| compound | space group | system | theory | remark | result |
|---|---|---|---|---|---|
| full-Heusler GaCo2Fe | - | - | r2SCAN | doubtful: the average over energy may be far from the value at the Fermi level itself, and can even change the other way | density of states within about 0.4 eV of the Fermi level 0.464 states/eV per atom; spin polarisation near the Fermi level -21.50 % |
| Y8CSe3S4 | R-3m, #166 | - | rev-vdW-DF2 | - | density of states within about 0.4 eV of the Fermi level 0.345 states/eV per atom |
| W4VTiN6 | Pm, #6 | - | TASK | - | density of states within about 0.4 eV of the Fermi level 0.411 states/eV per atom |
| Ti3Te | Pm-3n, #223 | - | r2SCAN | - | density of states within about 0.4 eV of the Fermi level 1.278 states/eV per atom |
| Zr5CN4 | Immm, #71 | neutral B interstitial, 30-atom cell | HSE06 | - | density of states within about 0.4 eV of the Fermi level 0.240 states/eV per atom |
| Ga3B5N4As4 | Cm | - | rMS-RPBEl | doubtful | density of states within about 0.4 eV of the Fermi level 0.122 states/eV per atom |
| Mn3CuO4 | Fmmm | - | rMS-RPBEl | - | density of states within about 0.4 eV of the Fermi level 0.315 states/eV per atom; spin polarisation near the Fermi level -17.29 %; largest spin moment on one atom 3.257 μB |
| CsCl-type CuPd | - | Mg incorporated on the Pd sublattice, 25% Mg | optB88-vdW | - | density of states within about 0.4 eV of the Fermi level 0.327 states/eV per atom |